compound & case & method & remark & Bader charge of F (ground state) [e] & Bader charge of F (with the core hole, counting its charge) [e] & adsorbate's gain of Bader electrons with the core hole (which overstates the charge transfer) \\
\hline
fluorinated monoclinic HfO2(-111), with 18.3 F per nm² & F atom (bonded to H, and to Hf of the surface; donating an H bond to F) of intact adsorbed HF, coverage 0.76 per nm² & r²SCAN on r²SCAN+rVV10 geometries & the surface is metastable, as it has a lower form; a bond of the surface opens & -0.78 & 0.00 & 0.19 \\